DFT results

* MgAg2GeTe4 [C2]: HSE06 hybrid DFT calculated band gap 1.17 eV